When TiNbGe2As2 (#99) is calculated with DFT-HSE06, the energy of formation is -0.60 eV/atom. When indium gallium aluminum nitride (InGaAlN3) (#8) is calculated with PET-OMAD-S (machine-learned potential), the elastic Debye temperature is 542.4 K. We ran r2SCAN+SOC on ZrTi3Sb2P2 (P3m1) and found that its energy of formation is -1.08 eV/atom. When MgCdZnTeSe2 (#5) is calculated with DFT-HSE06, the calculated band gap is 2.10 eV. When Y3Ag3ZrTe8 (R-3m) is calculated with DFT-r2SCAN, the hole mass (harmonic mean over directions) is 0.256 m_e. When W3Ir5 intermetallic (#38) is calculated with DFT-HSE06, the density of states within about 0.2 eV of the Fermi level is 0.399 states/eV per atom, the shear modulus (Hill average) is 233.3 GPa, the Young's modulus (Hill average) is 582.5 GPa, the Poisson's ratio (Hill average) is 0.248, the longitudinal speed of sound in a polycrystal is 5.671 km/s and the transverse speed of sound in a polycrystal is 3.281 km/s. We ran GW (G0W0@HSE06) on AgI (Fm-3m) and found that its calculated band gap is 2.07 eV. In the lab, AgI (wurtzite, P63mc) shows a band gap of 2.8 eV (300 K). We ran r2SCAN+D3(BJ) on zinc indium zirconium nitride (ZnIn2ZrN4) (#82) and found that its mean electron mass is 0.40 m_e.